{"formula": "diamond cubic silicon", "case": "substitutional Be dopant (Be_Si)", "xc": "HSE06", "distance from the Be atom to its nearest neighbour, Si (charge 0) [Å]": 2.18, "displacement of the Be atom from the lattice site (charge 0) [Å]": 0.04, "distance from the Be atom to its nearest neighbour, Si (charge -1) [Å]": 2.20, "displacement of the Be atom from the lattice site (charge -1) [Å]": 0.01}
{"formula": "GeSi3", "sg": "P-4m2", "case": "Be on Si's site, an ordered alloy, on the 2g site with 2 Si + 2 Ge neighbours at a mean 2.38 Å", "xc": "HSE06", "distance from the Be atom to its nearest neighbour, Si (charge 0) [Å]": 2.19, "displacement of the Be atom from the lattice site (charge 0) [Å]": 0.10, "distance from the Be atom to its nearest neighbour, Si (charge -1) [Å]": 2.21, "displacement of the Be atom from the lattice site (charge -1) [Å]": 0.04, "distance from the Be atom to its nearest neighbour, Si (charge -2) [Å]": 2.22, "displacement of the Be atom from the lattice site (charge -2) [Å]": 0.00}